DFT results

## (0 1 0)-oriented NdH2O2Cl surface [P21/m, no. 11], 5.7 Å film
DFT-PBEsol results
distance between the top and bottom atomic planes of the slab: 4.935 Å
minimum atomic pair distance r_min: 0.977 Å

## TaAu4 [C2/m, no. 12], Ti substitutional on Ta, 1 in 6
DFT-PBEsol results
a: 9.018 Å
lattice parameter b: 4.147 Å
lattice constant c: 6.373 Å
average bond length at the dopant site (12 nearest neighbors): 2.862 Å
change in average atomic volume: -0.364 %

## La2IrIn8 [Cmmm], Zr substituting for La, 1 in 6
DFT-HSE06 results
remark: doubtful: it includes the strain energy of another functional's geometry
energy of substitution: 1.4 eV

## La8Bi2As3PTe2 [C2/m, no. 12]
DFT-PBEsol results
longitudinal sound velocity vl (polycrystalline): 4.056 km s⁻¹
aggregate shear-wave velocity VS: 2.284 km s⁻¹
Debye temperature derived from elastic moduli: 241.3 K

## Hf2PdAl3 [P63/mmc], neutral Al-on-Hf antisite, 36-atom cell
DFT-r2SCAN results
DOS near EF (about ±0.4 eV): 0.637 states/eV per atom

## Rh2Si [Pnma], Al substituting for Si, 1 in 8
PET-OMat-S (machine-learned potential) results
energy of substitution: 0.2 eV

## Ba2PdGa2 [C2/m, no. 12]
DFT (LDA) results
remark: doubtful: it includes the strain energy of another functional's geometry
formation enthalpy: -0.6 eV per atom

## tribarium silicate [P-43m, no. 215], Al substitutional on Si, 1 in 4
AM05 results
total magnetic moment per cell: 1 μ_B
max. atomic spin moment ms: 0.219 μ_B

## magnesium silicide [P4/nmm, no. 129], neutral interstitial O atom, 24-atom cell, Mg-rich
DFT-r2SCAN results
defect formation energy: -3.9 eV

## In2AlN3 [P-3m1, no. 164]
r²SCAN+D3(BJ) results
calculated lowest direct bandgap: 1.755 eV

## W6Ag [C2/m, no. 12]
EAM (force field) results
remark: without LO-TO splitting
maximum zone-center phonon frequency (no LO-TO splitting): 224 1/cm

## AcZn2VN4 [I-42m], neutral Zn-on-N antisite, 32-atom cell, from the pure elements
DFT-PBEsol results
defect formation energy: 4.0 eV